First-principles data

- P2O5-SiO2 glass with an atomic ratio Si:P of 8:1 (model composition Si32P4O74), reaction P=O + NH3 → P(NH2)-OH of one molecule with one P=O bond, at one 1.45 Å bond picked for a low transition state and for a low product, with the attacked P bonded to 4 O, and the double bond's O to 1 P: r2SCAN on r2SCAN+rVV10 geometries (remark: barely checked against measurements; the glass is a bond-switching model; probably about 0.2 eV too low, to judge by coupled cluster on molecules) transition-state energy (relative to the free gas and the empty glass) 1.49 eV
- amorphous HfO2 with 6.7 OH per nm², reaction O-H* + Hf(MeCp)2Me(OMe) → O-Hf(MeCp)2(OMe)* + CH4 (Hf(MeCp)2Me(OMe) = methoxo(methyl)bis(methylcyclopentadienyl)hafnium) at a full inhibitor layer of acetic acid (bound by AcOH + OH* → C2H3O2* + H2O; 6.7 per nm²), less one molecule per cell,, 1.19 nm² cell: HSE06-D3(BJ)//r2SCAN+rVV10 (remark: not checked against measurements; a lower path may exist; a spectator ligand has slipped on or left its metal; a surface atom is drawn up, over an unknown barrier; an unconfirmed saddle; one patch of a glass that a learned potential made) transition-state energy (relative to the separated reactants) 1.10 eV, activation barrier (from the adsorbed state) 1.94 eV, shift of the transition-state energy by the inhibitor (inhibited less uninhibited surface, each at its best site) 1.76 eV
- bare (110) face of tungsten, reaction [C2H3O2]* + Mo(CO)6 → [C2H3O2]Mo(CO)5* + CO at a full inhibitor layer of acetic acid (bound by AcOH → C2H3O2* + ½ H2; 7.4 per nm²), surface cell area 1.48 nm²: optB88-vdW//r2SCAN+rVV10 (remark: not checked against measurements) transition-state energy (relative to the separated reactants) 0.84 eV, activation barrier (from the adsorbed state) 1.32 eV, reaction energy (from the separated reactants to the adsorbed products) 0.06 eV, reaction energy (from the separated reactants to the separated products) 0.25 eV
- clean (100)-oriented TiN surface, reaction Ru(EtCp)2 → C14H17Ru* + H* (by C-H scission, on the surface's metal atoms; Ru(EtCp)2 = bis(ethylcyclopentadienyl)ruthenium) at a full inhibitor layer of N,N-dimethylaniline (bound by PhNMe2 → C8H10N* + ½ H2; 2.2 per nm²), less one molecule per cell,, surface cell area 1.78 nm²: r2SCAN+rVV10 (remark: not checked against measurements; a higher saddle may lie on the way; an unconfirmed saddle; its electronic state is in doubt) transition-state energy (relative to the separated reactants) 1.22 eV, activation barrier (from the adsorbed state) 2.58 eV, shift of the transition-state energy by the inhibitor (inhibited less uninhibited surface, each at its best site) 0.89 eV
- hydroxylated monoclinic ZrO2(-111) facet bearing 4.5 bridging OH groups per square nanometer, reaction [C5H13O2Si]* + HfCl4 → Cl* + [C5H13O2Si]HfCl3* at a full inhibitor layer of trimethoxy(propyl)silane (bound by Si(nPr)(OMe)3 + H* → SiC5H13O2* + CH4O; 2.3 per nm²), less one molecule per cell,, surface cell area 1.33 nm²: optB88-vdW//r2SCAN+rVV10 (remark: not checked against measurements) transition-state energy (relative to the separated reactants) 0.15 eV, activation barrier (from the adsorbed state) 3.19 eV
- a-Al2O3 (7.2 OH/nm²), reaction O-[C3H9Si]* + Mo(NtBu)2(NMe2)2 → O-Mo(NtBu)2(NMe2)* + [C3H9Si]NMe2 (Mo(NtBu)2(NMe2)2 = bis(tert-butylimido)bis(dimethylamido)molybdenum) at a full inhibitor layer of (dimethylamino)trimethylsilane (bound by SiMe3(NMe2) + H* → SiC3H9* + C2H7N; 2.7 per nm²), less one molecule per cell,, surface cell area 1.11 nm²: rev-vdW-DF2//r2SCAN+rVV10 (remark: not checked against measurements; one patch of a glass that a learned potential made; the slab has a lower form) transition-state energy (relative to the separated reactants) 0.74 eV, reaction energy (from the separated reactants to the adsorbed products) 0.30 eV, reaction energy (from the separated reactants to the separated products) 0.03 eV
- Si(111) with one H bonded to every outermost Si atom, etch step (*Si)2SiBr2 + Br(g) → (*Si)SiBr3 + *Si• (Br• breaking the Si-Si back bond; once the site has reacted with 1 HBr), 1.15 nm² supercell: r2SCAN+rVV10 (remark: this method missed its lab check on barriers; its electronic state is in doubt; semilocal DFT tends to lower or remove radicals' barriers; the path was followed in a higher electronic state; the saddle covers only a later part of the step; without the halogen atom's spin-orbit coupling) transition-state energy (relative to the separated reactants) -0.79 eV
- a-SiO2 (4.1 OH/nm²), reaction Ru(tmm)(CO)3 → Ru(tmm)(CO)2* + CO (Ru(tmm)(CO)3 = tricarbonyl(trimethylenemethane)ruthenium) at a full inhibitor layer of CF3COOH (bound by CF3COOH + OH* → C2O2F3* + H2O; 3.4 per nm²), less one molecule per cell,, surface cell area 1.45 nm²: ωB97M-V//r2SCAN+rVV10 (remark: not checked against measurements; an unconfirmed saddle; one patch of a glass that a learned potential made; the slab has a lower form) transition-state energy (relative to the separated reactants) 1.10 eV, activation barrier (from the adsorbed state) 1.77 eV, shift of the transition-state energy by the inhibitor (inhibited less uninhibited surface, each at its best site) 0.26 eV
- organosilicate glass (SiCOH) with one methyl group to three Si (modelled as Si30C10O55H30), reaction Si-CH3 + H2 → Si-H + CH4 of one molecule with one Si-CH3 bond, at one 1.83 Å bond picked as typical, with the attacked Si bonded to 3 O and 1 C, and the leaving C to 3 H and 1 Si at angles of 110°, 111° and 112° to the bond: r2SCAN+rVV10 (remark: barely checked against measurements; the glass is a bond-switching model; other bonds change too; probably about 0.2 eV too low, to judge by coupled cluster on molecules) transition-state energy (relative to the free gas and the empty glass) 2.93 eV, activation barrier (from the molecule's lowest state beside the bond) 2.94 eV
- NH2/NH-terminated amorphous Si3N4 (4.3 NH2/nm², 4.3 NH/nm²), reaction N-H* + SiMe3(NHSiMe3) → N-SiMe3* + SiMe3(NH2) (SiMe3(NHSiMe3) = hexamethyldisilazane), surface cell area 1.16 nm²: ωB97M-V//r2SCAN+rVV10 with a CCSD(T) cluster correction (remark: r2SCAN+rVV10 missed its lab check on barriers; its edge-sharing tetrahedra may be unusually reactive; one patch of a glass that a learned potential made; the slab has a lower form) transition-state energy (relative to the separated reactants) 0.97 eV
- bare Ru(0001), reaction Hf(NMe2)4 → C8H23HfN4* + H* (by C-H scission; Hf(NMe2)4 = tetrakis(dimethylamido)hafnium) at a full inhibitor layer of 2,2,6,6-tetramethyl-3,5-heptanedione (enol) (bound by Hthd → C11H19O2* + ½ H2; 1.9 per nm²), less one molecule per cell,, 1.57 nm² cell: optB88-vdW//r2SCAN+rVV10 (remark: not checked against measurements) transition-state energy (relative to the separated reactants) -0.93 eV, activation barrier (from the adsorbed state) 0.46 eV, shift of the transition-state energy by the inhibitor (inhibited less uninhibited surface, each at its best site) 1.80 eV, reaction energy (from the separated reactants to the adsorbed products) -1.32 eV
- SiN:H (amorphous, H content 20 at.%, model Si44N62H26), reaction Si-H + H2O → Si-OH + H2 of one molecule with one Si-H bond, one site selected for low TS energy, d(Si–H) = 1.48 Å, attacked Si with 1 H and 3 N neighbors, leaving H with 1 Si: PBE0-D3(BJ) on r2SCAN+rVV10 geometries (remark: barely checked against measurements; the glass is a bond-switching model; other bonds change too; probably about 0.2 eV too low, to judge by coupled cluster on molecules) transition-state energy (relative to the free gas and the empty glass) 0.91 eV, activation barrier (from the molecule's lowest state beside the bond) 1.67 eV
- MgSiO3 in the amorphous state, reaction Si-O + NH3 → Si-NH2 + H-O of one molecule with one Si-O bond, attack on Si in one SiO4 unit, breaking a representative 1.61 Å bond to O with 1 Si and 3 Mg neighbors at 82°, 99° and 113° to that bond: r2SCAN on r2SCAN+rVV10 geometries (remark: barely checked against measurements; a learned potential made the glass; other bonds change too; probably about 0.2 eV too low, to judge by coupled cluster on molecules; the search is unsure in glasses with a metal; the attacked bond doesn't fully break) transition-state energy (relative to the free gas and the empty glass) 2.71 eV
- amorphous WO3 with 4.1 OH/nm² (model of the native oxide on W), reaction O-H* + Ru(tmm)(CO)3 → O-Ru(CO)3(tmm·H)* (Ru(tmm)(CO)3 = tricarbonyl(trimethylenemethane)ruthenium) at a full inhibitor layer of acetic acid (bound by AcOH + OH* → C2H3O2* + H2O; 3.4 per nm²), surface cell area 1.46 nm²: optB88-vdW//r2SCAN+rVV10 (remark: not checked against measurements; an unconfirmed saddle; one patch of a glass that a learned potential made) transition-state energy (relative to the separated reactants) 0.52 eV, activation barrier (from the adsorbed state) 1.48 eV, shift of the transition-state energy by the inhibitor (inhibited less uninhibited surface, each at its best site) 0.39 eV
- amorphous TiO2 with 4.1 OH per nm², reaction MoCl5 → MoCl4* + Cl* at a full inhibitor layer of ethanol (bound by EtOH + OH* → C2H5O* + H2O; 4.1 per nm²), less one molecule per cell,, 1.46 nm² cell: HSE06-D3(BJ)//r2SCAN+rVV10 (remark: not checked against measurements; from a constrained structure, not a true saddle; one patch of a glass that a learned potential made; the constraint may raise the top) transition-state energy (relative to the separated reactants) -1.48 eV, activation barrier (from the adsorbed state) 0.09 eV, shift of the transition-state energy by the inhibitor (inhibited less uninhibited surface, each at its best site) 0.09 eV
- a-SiOₓ (x = 1.5, Si44O66 model), reaction Si-O + HF → Si-F + H-O of one molecule with one Si-O bond, mean from a sample of 3 typical bonds: rev-vdW-DF2 on r2SCAN+rVV10 geometries (remark: barely checked against measurements; the glass is a bond-switching model; probably about 0.2 eV too low, to judge by coupled cluster on molecules) transition-state energy (relative to the free gas and the empty glass) 1.06 eV, activation barrier (from the molecule's lowest state beside the bond) 1.49 eV
- bare (111) face of copper, reaction [C4H9S]* + HfCl4 → Cl* + [C4H9S]HfCl3 at a full inhibitor layer of butanethiol (bound by BuSH → C4H9S* + ½ H2; 6.1 per nm²), less one molecule per cell,, surface cell area 1.48 nm²: rev-vdW-DF2//r2SCAN+rVV10 (remark: not checked against measurements; from a constrained structure, not a true saddle; the products lie above the transition state; the top may be a constrained point on the way into the layer) transition-state energy (relative to the separated reactants) 0.61 eV
- a-Ta2O5 (4.7 OH/nm²), reaction Ru(tmm)(CO)3 → Ru(tmm)(CO)2* + CO (Ru(tmm)(CO)3 = tricarbonyl(trimethylenemethane)ruthenium) at a full inhibitor layer of bis(dimethylamino)dimethylsilane (bound by SiMe2(NMe2)2 + H* → SiC4H12N* + C2H7N; 3.1 per nm²), surface cell area 1.27 nm²: rev-vdW-DF2//r2SCAN+rVV10 (remark: not checked against measurements; from a constrained structure, not a true saddle; one patch of a glass that a learned potential made; the slab has a lower form) transition-state energy (relative to the separated reactants) 4.21 eV, activation barrier (from the adsorbed state) 4.58 eV, shift of the transition-state energy by the inhibitor (inhibited less uninhibited surface, each at its best site) 3.33 eV
- Si2N2O in the amorphous state, reaction Si-O + HCl → Si-Cl + H-O of one molecule with one Si-O bond, site selected for a low-energy activated complex, Si–O distance 1.63 Å, first shell of 3 O and 1 N for the attacked Si and 2 Si for the leaving O, Si–O–Si = 122°: r2SCAN+rVV10 (remark: barely checked against measurements; a learned potential made the glass; probably about 0.2 eV too low, to judge by coupled cluster on molecules; the attacked bond doesn't fully break) transition-state energy (relative to the free gas and the empty glass) 0.80 eV, activation barrier (from the molecule's lowest state beside the bond) 0.86 eV
- bare (110) face of molybdenum, reaction Ru(EtCp)2 → C14H17Ru* + H* (by C-H scission; Ru(EtCp)2 = bis(ethylcyclopentadienyl)ruthenium) at a full inhibitor layer of 3-hexyne (bound by hexyne → C6H9* + ½ H2; 3.3 per nm²), less one molecule per cell,, surface cell area 1.54 nm²: rev-vdW-DF2//r2SCAN+rVV10 (remark: not checked against measurements) transition-state energy (relative to the separated reactants) 0.13 eV, activation barrier (from the adsorbed state) 0.75 eV, shift of the transition-state energy by the inhibitor (inhibited less uninhibited surface, each at its best site) 2.83 eV, reaction energy (from the separated reactants to the adsorbed products) -0.88 eV
- hydrogenated amorphous silicon carbon nitride (SiCN:H) with 39 at.% H (model composition Si36N22C28H54), reaction Si-C + HCl → Si-Cl + H-C of one molecule with one Si-C bond, scissile bond of 1.92 Å chosen to give a low-energy transition structure, attacked Si center bearing 2 N and 2 C, departing C bearing 1 H and 3 Si, angled 93°, 102° and 146° from that bond: r2SCAN on r2SCAN+rVV10 geometries (remark: barely checked against measurements; the glass is a bond-switching model; probably about 0.2 eV too low, to judge by coupled cluster on molecules; the highest of 2 saddles) transition-state energy (relative to the free gas and the empty glass) 0.17 eV, activation barrier (from the molecule's lowest state beside the bond) 0.30 eV
- organosilicate glass (SiCOH) with two methyl groups to three Si (modelled as Si27C18O45H54), reaction Si-O + HF → Si-F + H-O of one molecule with one Si-O bond, at one 1.63 Å bond picked as typical, with the attacked Si bonded to 3 O and 1 C, and the leaving O to 2 Si at an angle of 148° to the bond: PBE0-D3(BJ) on r2SCAN+rVV10 geometries (remark: barely checked against measurements; the glass is a bond-switching model; probably about 0.2 eV too low, to judge by coupled cluster on molecules; the highest of 2 saddles) transition-state energy (relative to the free gas and the empty glass) 1.11 eV, activation barrier (from the molecule's lowest state beside the bond) 0.71 eV
- bare (0001) face of cobalt, reaction Mo(C6H6)2 → C12H11Mo* + H* (by C-H scission), surface cell area 0.84 nm²: optB88-vdW//r2SCAN+rVV10 (remark: r2SCAN+rVV10 missed its lab check on barriers; a higher saddle may lie on the way; a structure isn't fully relaxed; crowded by its periodic images) transition-state energy (relative to the separated reactants) -1.06 eV